SiC (polytype 3C, space group F-43m, dopant N, C-site dopant occupancy 3.12%, concentration 1.5×10²¹ cm⁻³), periodic charge-neutral doping, pristine r2SCAN lattice constants, SOC not included | TASK on r2SCAN geometries (remark: not checked against measurements) | rigid-band E$_{F}$ − E$_{CBM}$ of the pure host at equal electron concentration: 0.688 eV | rigid-band DOS at E$_{F}$ of the host at the same n-type carrier concentration: 3.7e+21 per eV per cm³
gas-phase dissociation CF3COMe → CF3 + CH3CO, parent molecule: 1,1,1-trifluoroacetone | CCSD(T)//ωB97X-D3(BJ) (remark: not checked against measurements) | bond dissociation energy (BDE) at 0 K: 3.63 eV
single Rh adatom at a B-type step on Rh(111) with Co in every other edge site | RPBE (remark: the same calculation in r2SCAN+rVV10 missed its lab check on metal adatoms; the added element's arrangement is assumed) | adsorption energy of the adatom attached to the step from the lower terrace, free-atom reference (negative = bound): -4.446 eV
amorphous InGaZnO4, O atom (bonded to 1 Ga and 2 Zn; 3.24 Å from the defect) at an O vacancy (charge 0; the missing O was bonded to 2 In and 1 Zn; nearest metals Zn at 1.7 Å, In at 1.8 Å, In at 2.2 Å, Zn at 2.7 Å and Zn at 3.1 Å) | LAK on r2SCAN geometries (remark: such values missed their lab check; a learned potential made the glass) | ¹⁷O NMR quadrupolar coupling parameter C_Q: 4.77 MHz
V_N near the Si$_{3}$N$_{4}$/Si(111) interface, 2.9 Å deep in amorphous Si$_{3}$N$_{4}$ measured from interface 2, site bonded to 3 Si atoms, Fermi level at the VBM of Si, N$_{2}$ molecules as reservoir | HISS (remark: one site in one model; not checked against measurements) | formation energy of the defect with charge q = +1: 2.54 eV | formation energy of the defect with charge q = 0: 3.91 eV
gas-phase dissociation iPr⁺ → CH3CH⁺ (rearranged) + CH3, parent molecule: isopropyl radical | ωB97M-V//ωB97X-D3(BJ) (remark: not checked against measurements) | E$_{diss}$ at 0 K: 4.16 eV
HF-mediated Si–N bond breaking with H$_{3}$O⁺ participation in the Si(OH)$_{3}$-NHSiF$_{3}$ cluster model of SiN_x in aqueous media, associative route in 1 M pre-associated etchant with 3 extra explicit solvent waters | ωB97M-V/C-PCM//B3LYP-D4 (remark: this method missed its lab check; in ωB97M-V/SMD it lies below a neighboring minimum, so is no barrier from that side) | ΔG(separated reactants → TS2) at 25 °C (H transfer): 38.0 kJ mol⁻¹
NiSi(010) (clean surface, Pnma indexing, b = shortest axis), surface Si atom (bonded to 4 Ni and Si, and to O of the adsorbate; 0.1 Å above the adsorbate-free surface's top heavy atom) beside intact adsorbed acetic acid, θ = 0.89 nm⁻² | r2SCAN ΔSCF on r2SCAN+rVV10 geometries (remark: its lab check passed, but had no case like this; the thin slab distorts; the surface is metastable, as it has a lower form; at best metastable, as a reacted form is lower) | binding energy of the Si 2p3/2 photoemission line (zero at the Fermi level, calibrated using one measured line): 99.88 eV | binding energy offset of the silicon 2p3/2 photoemission peak from the substrate's own peak: 0.31 eV | initial-state component of the Si 2p3/2 binding energy shift with respect to the substrate line: 0.09 eV | final-state term of ΔE$_{B}$(Si 2p3/2) relative to the substrate peak: 0.22 eV
the gas-phase ligand exchange WOF4 + Si2H6 → WH(O)F3 + SiH3SiH2F | transition-state theory with Eckart tunneling on ωB97M-V//ωB97X-D3(BJ) (ωB97X-V for some structures) (remark: not checked against measurements) | base-10 logarithm of the limiting high-pressure rate constant k$_{∞}$ in cm³ molecule⁻¹ s⁻¹ at 100 °C: -25.2 | base-10 logarithm of the limiting high-pressure rate constant k$_{∞}$ in cm³ molecule⁻¹ s⁻¹ at 200 °C: -22.8 | base-10 logarithm of the limiting high-pressure rate constant k$_{∞}$ in cm³ molecule⁻¹ s⁻¹ at 300 °C: -21.3 | base-10 logarithm of the limiting high-pressure rate constant k$_{∞}$ in cm³ molecule⁻¹ s⁻¹ at 400 °C: -20.2
one Pb atom on free-standing monolayer h-BN with a six-atom hole (one ring) whose 6 rim atoms each carry one H | r2SCAN+rVV10 (remark: this method missed its lab check) | maximum binding energy over all sites, relative to the free atom (positive = bound): 0.64 eV | energy of the transition state for crossing the sheet, with the free atom as zero: 0.68 eV | energy of the Pb atom at its global minimum site, bulk Pb as reference: 2.46 eV | transition-state energy of through-layer migration, bulk lead as reference: 3.78 eV | energy change from an adatom on the pristine sheet to the most stable site: -0.11 eV | ΔE$_{TS}$ for passing through the sheet (ref. adatom on pristine sheet): 1.21 eV
unsupported (001) nanosheet comprising 8 cationic layers of m-Hf$_{0.5}$Zr$_{0.5}$O$_{2}$ (P21/c), Hf and Zr ordered on alternate planes, bare slab with its in-plane cell relaxed, areas taken before relaxation | r2SCAN+rVV10 (remark: not checked against measurements) | interplanar spacing of cation planes 7 and 8, indexed from the surface with the higher vacuum energy level: 2.621 Å
Ir adatom on free-standing graphene with a divacancy having 4 edge C atoms substituted by O | RPBE on r2SCAN+rVV10 geometries (remark: the same calculation in r2SCAN+rVV10 missed its lab check) | energy of the transition state for crossing the sheet, with the free atom as zero: -0.55 eV | ΔE$_{TS}$ for passing through the sheet (ref. adatom on pristine sheet): 0.10 eV